r2SCAN+rVV10//rev-vdW-DF2 predicts that H loss from CH$_{2}$NH* to give CHNH* and H* on Si-terminated C49-TiSi$_{2}$(021) (a axis shortest, b axis longest) (remark: the same calculation in rev-vdW-DF2 missed its lab check; the surface itself rearranges) has an activation barrier relative to the adsorbed reactant of 0.87 eV.